Simulation summary

Calculations on a free-standing 2D crystal of ordered InTe0.5Se0.5 (both in-plane lattice constants changed by +2.25%) with r2SCAN+SOC (remark: without LO-TO splitting) yield a highest Γ-point phonon frequency of 204 cm-1. Calculations on Be2YN2Cl (space group P-6m2, No. 187) (-0.8% (0001) biaxial strain) with PET-OMat-S (machine-learned potential) yield a total energy per atom referenced to zero strain of 1.605 meV atom⁻¹ and a mean in-plane normal stress in the tension-positive convention of -2.723 GPa. Calculations on MgS2 (space group R-3m, No. 166) (initial space group C2/m) with PBE yield a theoretical density of 2.343 g/cm^3, a ⟨dNN⟩ of 2.270 Å, a unit-cell edge length a of 3.977 Å, a unit cell dimension c of 13.72 Å and a shortest interatomic distance involving Mg of 2.608 Å. Calculations on TiBiFe2O6 (space group R3) (-1% biaxial strain in the (0001) plane) with PBEsol yield a magnetic moment per atom of 0.02 Bohr magnetons per atom. Calculations on TaW4Mo3 (space group Cmmm, No. 65) (+2% axial strain in the [010] direction) with r2SCAN yield a unit-cell edge length a of 3.169 Å, a b-axis length of 4.604 Å, a unit cell dimension c of 17.80 Å, a theoretical density of 15.40 g/cm^3, a ⟨dNN⟩ of 2.721 Å and a minimum first-shell distance around Mo of 2.707 Å. Calculations on Li2WO4 (space group Fd-3m, No. 227) with PBEsol yield a static dielectric constant κ of 10.0. Experimentally, Li2WO4 (R-3) has a static permittivity of 5.5 (ceramic, microwave frequency, sintered at 640 C). With MACE-MPA-0 (machine-learned potential), we obtain for CdHgZnS3 (space group P3m1, No. 156) a GH of 18.17 GPa, a Hill-averaged Young's modulus of 48.99 GPa, a C11 of 82.35 GPa, a C12 of 40.13 GPa, a C13 of 35.25 GPa and a C33 of 99.38 GPa. Calculations on Mo2Ru3 (space group R-3m) (-2% biaxial strain in the (10-10) plane) with PBE yield an ε⊥ (normal to the (10-10) plane) of 1.850 %. With HSE06, we obtain for a sheet of MoPtSe2Te2 (on the lattice of ZrPtSe2Te2) (remark: doubtful: this k-mesh is coarse for a metal) a work function φ of 5.05 eV. Calculations on jacutingaite Pt2HgSe3 with PBEsol yield a density of states within about 0.4 eV of the Fermi energy of 0.177 states/eV per atom. Calculations on Ni3Al2Sb2 (space group Cm, No. 8) with PBE yield an atomic volume of 16.3 Å³/atom. Calculations on FeRu (space group Pm-3m, No. 221) (-1% (001) biaxial strain) with r2SCAN yield a magnetic moment per atom of 0.00 Bohr magnetons per atom. Calculations on ordered Mg0.75Zn0.25O (space group P-3m1, No. 164) (P-3m1 site ordering, fraction of unlike pairs = 50%) with SevenNet-l3i5+D3(BJ) (machine-learned potential) yield a formation energy of -2.42 eV/atom. Calculations on ordered GaAs0.8Sb0.2 (space group Imm2, No. 44) (+1.5% (010) biaxial strain) with PBEsol yield a mean in-plane normal stress in the tension-positive convention of 2.001 GPa. With LDA (VWN), we obtain for PdCd3 (space group Pm-3m, No. 221) a density of states within about 0.2 eV of the Fermi energy of 0.321 states/eV per atom and a mean magnitude of the group velocity on the Fermi surface of 11.64 10⁵ m/s. With RPBE, we obtain for L21 Ni2MnGa an atomic volume of 12.6 Å³/atom. With SCAN, we obtain for Co2Ni2SnGe (space group P3m1, No. 156) (pressure: 5 GPa) a density of states within about 0.2 eV of the Fermi energy of 0.846 states/eV per atom. With r2SCAN, we obtain for SrCaCr2F10 (space group I4/mmm, No. 139) a magnetic moment per atom of 0.43 Bohr magnetons per atom. With PBEsol, we obtain for FePt2Mn (space group Pmmm, No. 47) (remark: not the ground state) a magnetic moment per atom of 1.76 Bohr magnetons per atom. With r2SCAN, we obtain for ordered Ge0.5Si2.5N4 (space group Pm, No. 6) (-1% axial strain in the [010] direction) a hole eff. mass (directional harmonic avg.) of 1.124 m₀, a total energy per atom referenced to zero strain of 1.683 meV atom⁻¹ and a tension-positive uniaxial stress of -4.971 GPa. Calculations on GeSSe (space group P3m1, No. 156) with revTPSS (remark: doubtful: it includes the strain energy of another functional's geometry) yield a formation energy of -0.21 eV/atom. With PBE+D3(BJ), we obtain for SnSSe (space group C2/m, No. 12) (-1.5% axial strain in the [010] direction) a longest Se–neighbour distance in the first coordination sphere of 2.723 Å and an average transverse strain of 0.478 %. With rigid-ion Morse (force field), we obtain for cubic perovskite BaTiO3 (under biaxial strain of +1.6% in the (001) plane, other dimensions fixed) a total energy per atom referenced to zero strain of 6.936 meV atom⁻¹ and a mean in-plane normal stress in the tension-positive convention of 5.185 GPa. With rev-vdW-DF2, we obtain for Ag2CoAl (space group P4/mmm, No. 123) an atomic volume of 14.9 Å³/atom.